DFT results

Q: What does r²SCAN+rVV10 give for the scandium bismuth antimonide Sc5BiSb4 [#194]?
A: The mean atomic volume is 26 Å3/atom.

Measurements on Sb2O3 (phase not stated) find a band gap of 4.2 eV.
Q: What does HSE06 give for antimony(III) oxide (Sb2O3) [#167]?
A: The computed Eg is 3.4 eV.